Computed values

Q: What does r²SCAN+rVV10 give for VSbF8 (No. 1)?
A: The magnetic moment is 0.0 μB per atom.

Task: estimate the r²SCAN+rVV10 result for the (11-23) facet of scandium rhodium oxide Sc3RhO6 (No. 148) (remark: may be polar).
Answer: γ_surf 1.8 J/m²

Task: estimate the PBEsol+DMFT at 600 K result for the lithium manganese oxide LiMn2O3 (No. 2) (double counting: following, bands: pbesol, kelvin: 600).
Answer: relative DMFT spectral weight of the magnetic ions at the poorer gap edge (taken as 0 for no gap or a gap set by a wide band) 60 %

Task: estimate the hybrid DFT (HSE06) result for the lanthanum technetium oxide La2Tc3O9 (No. 51).
Answer: ΔH_f -2.3 eV per atom

Q: What does r²SCAN+rVV10 give for Rh2TeO6 (No. 162)?
A: The shear modulus is 54 GPa and the tensile modulus is 133 GPa.

Task: estimate the hybrid DFT (HSE06) result for the gallium molybdenum oxide GaMoO3 (No. 148).
Answer: volume 11 Å³/atom

Q: What does r²SCAN+rVV10 give for the titanium vanadium phosphide Ti2V3P5 (No. 187)?
A: The maximum local magnetic moment is 1.34 Bohr magnetons, the μ_0M is 0.00 T, the modulus of the electron spin polarization P(E_F) is 0.00 % and the E(lowest non-FM order) − E(FM) is -87 meV per magnetic atom.

Task: estimate the DFT (r2SCAN) result for Hf2VN4 (Fd-3m).
Answer: bulk elastic modulus 240 GPa

Task: estimate the r²SCAN+U result for Rb3Li4TlCo6W4O22 (No. 1).
Answer: shear modulus 15 GPa and tensile modulus 40 GPa

Task: estimate the DFT (PBEsol) result for the potassium cobalt phosphide K2CoP (No. 38).
Answer: volume 25 Å³/atom

Q: What does r²SCAN+rVV10 give for V2OS3 (No. 6)?
A: The ΔH_f is -1.4 eV per atom.

Q: What does hybrid DFT (HSE06) give for Ga2GeO5 (Pnnm)?
A: The calculated E_gap is 4.5 eV.

Q: What does DFT (r2SCAN) give for the (011) facet of double perovskite LiNd2OsO6?
A: The γ_surf is 1.1 J/m².

Task: estimate the DFT (r2SCAN) result for the barium gallium silicide BaGa5Si3 (No. 129).
Answer: volume 22 Å³/atom

In experiments on Mg3SiO4F2 (Pnma), the density is 3.194 g/cm³ (norbergite, 298 K, X-ray diffraction).
Q: What does DFT (r2SCAN) give for Mg3SiO4F2 (Pnma)?
A: The mass density is 3.21 g/cc, the energy relative to the most stable decomposition products is -5 meV per atom and the E_coh is 5.61 eV per atom.

Q: What does r²SCAN+rVV10 give for the nickel molybdenum selenide Ni2MoSe5 (No. 156)?
A: The volume is 19 Å³/atom.

Q: What does DFT (r2SCAN) give for the scandium titanium manganese silicide Sc2TiMn3Si3 (No. 38) (remark: the magnetic order is undecided)?
A: The magnetic moment is 0.0 μB per atom.

Task: estimate the r²SCAN+DMFT at 600 K with a fixed double counting result for the hafnium iron phosphide HfFeP (No. 189) (double counting: fixed, bands: r2scan, kelvin: 600).
Answer: relative DMFT spectral weight of the magnetic ions at the poorer gap edge (taken as 0 for no gap or a gap set by a wide band) 0.00 %

Q: What does DFT (r2SCAN) give for CeOs2 (Fd-3m)?
A: The magnetic moment is 0.0 μB per atom.

Q: What does DFT (r2SCAN) give for the (310) facet of Co2Be intermetallic (No. 140)?
A: The γ_surf is 2.6 J/m².

Q: What does DFT (r2SCAN) give for LuGa3 intermetallic (No. 139)?
A: The magnetic moment is 0.0 μB per atom.

Q: What does DFT (r2SCAN) give for BaCO3 (barium carbonate) (No. 167)?
A: The magnetic moment is 0.0 μB per atom.

Q: What does r²SCAN+rVV10 give for WSb2Se5 (P1)?
A: The ΔH_f is -0.4 eV per atom.

Q: What does r²SCAN+rVV10 give for ReOCl4 (I4)?
A: The calculated E_gap is 1.0 eV.